ordered Sn0.5Si0.5O2 [#141], (110) face, 7.0 Å thick; GGA-PBE; surface energy: 0.95 J/m²
magnesium metasilicate (MgSiO3) [#12], (100) face, 6.3 Å thick; GGA-PBE; ionization potential: 7.71 eV
ordered Sn0.1Ge0.6Si0.3 [#8], arsenic-on-silicon substitution (As_{Si}) (site 1 of 3), sublattice concentration 1/9; GGA-PBEsol; lattice constant a: 13.31 Å; lattice constant b: 4.058 Å; lattice constant c: 9.857 Å; mean distance from the doped site to its 4 nearest neighbours: 2.482 Å; change in volume per atom: 1.024 %
W-Mo compound WMo2 [#164], (0001) face, 13.6 Å thick; GGA-PBEsol; theoretical band gap: 0.00 eV